Calculated properties

hafnium zirconium niobium sulfide HfZrNb₂S₈ in C2/m, No. 12 by r2SCAN+rVV10 (remark: doubtful: it includes the strain energy of another functional's geometry) => energy of formation -1.5 eV/atom
InAlS3 in P63/mmc by PBE+D3(BJ) => energy of formation -0.9 eV/atom
LaLi6Sc in R-3m by DFT-PBE (remark: doubtful: it includes the strain energy of another functional's geometry) => energy of formation 0.2 eV/atom
GeO₄Zr in P2₁/c, No. 14 by DFT-r2SCAN => energy of formation -2.7 eV/atom
intermetallic VCuNi in Imm2, No. 44 by RPBE (remark: doubtful: it includes the strain energy of another functional's geometry) => energy of formation -0.1 eV/atom
hafnium zirconium nickel silicide Hf₂ZrNiSi₄ in Pm, No. 6 by DFT (LDA) (remark: doubtful: it includes the strain energy of another functional's geometry) => energy of formation -0.6 eV/atom
scandium lead bismuth oxide ScPb₂BiO₆ in Pmm2, No. 25 by DFT-r2SCAN => energy of formation -1.8 eV/atom
BLiSe₂ in P3m1, No. 156 by SevenNet-l3i5 (machine-learned potential) => energy of formation -0.3 eV/atom
TiHf in P4/mmm by DFT-PBE (remark: doubtful: it includes the strain energy of another functional's geometry) => energy of formation 0.1 eV/atom
AgCuS in Cmcm by PBE+D3(BJ) => energy of formation -0.1 eV/atom
intermetallic BaYbMg₄Bi₄ in C2/m, No. 12 by SevenNet-0 (machine-learned potential) => energy of formation -0.6 eV/atom
Cr2PCl in P4mm by DFT-PBE (remark: doubtful: it includes the strain energy of another functional's geometry) => energy of formation 0.0 eV/atom
indium gallium selenide InGaSe₃ in P6₃/mmc, No. 194 by DFT-PBE => energy of formation -0.4 eV/atom
niobium phosphide NbP in P6₃/mmc, No. 194 by DFT-PBEsol => energy of formation -0.9 eV/atom
CNTaV in P31m, No. 157 by DFT-PBEsol => energy of formation -0.8 eV/atom
SnCdO2 in Cm by PBE+D3(BJ) => energy of formation -1.2 eV/atom
rutile-type O₂Si by LAK (remark: doubtful: it includes the strain energy of another functional's geometry) => energy of formation -2.8 eV/atom; vs experimental value: formation enthalpy -874.4 kJ/mol (stishovite, 298 K)
Cl₃I₃Ti₂ in Amm2, No. 38 by PET-OMat-S (machine-learned potential) (remark: doubtful: it includes the strain energy of another functional's geometry) => energy of formation -1.4 eV/atom
scandium lutetium aluminum oxide ScLuAl₂O₆ in I4̄2m, No. 121 by DFT-PBE (remark: doubtful: it includes the strain energy of another functional's geometry) => energy of formation -3.1 eV/atom
C₂Ge₃Si₃Ta₂ in R3m, No. 160 by PET-OMat-S (machine-learned potential) => energy of formation 0.3 eV/atom
Zn2SeTe in R-3m by DFT-PBE => energy of formation -0.3 eV/atom
gallium aluminum nitride Ga₃AlN₄ in P3m1, No. 156 by DFT (LDA) (remark: doubtful: it includes the strain energy of another functional's geometry) => energy of formation -1.0 eV/atom
C₂O₃Zr₅ in R3̄m, No. 166 by MACE-MPA-0 (machine-learned potential) => energy of formation -1.9 eV/atom
intermetallic AuNiPdSn in P3m1, No. 156 by DFT-PBE => energy of formation 0.0 eV/atom
hafnium niobium titanium carbide HfNb₂TiC₄ in R3m, No. 160 by DFT (LDA) (remark: doubtful: it includes the strain energy of another functional's geometry) => energy of formation -0.8 eV/atom
sodium lanthanum sulfide NaLaS₂ in R3̄m, No. 166 by DFT-PBE => energy of formation -1.9 eV/atom
strontium magnesium boride SrMgB₈ in Pmn2₁, No. 31 by MACE-MPA-0 (machine-learned potential) => energy of formation 0.0 eV/atom
intermetallic NiRhCo in P3m1, No. 156 by DFT-PBEsol (remark: doubtful) => energy of formation 0.1 eV/atom
chromium iron boride CrFeB₂ in I4₁md, No. 109 by SevenNet-l3i5 (machine-learned potential) => energy of formation -0.5 eV/atom
CdHgSe2 in P3m1 by DFT-PBEsol => energy of formation -0.4 eV/atom
InSbSe₂Te in R3m, No. 160 by DFT (LDA) => energy of formation -0.3 eV/atom
WMoS2Se2, sheet by DFT-PBE => energy of formation -0.7 eV/atom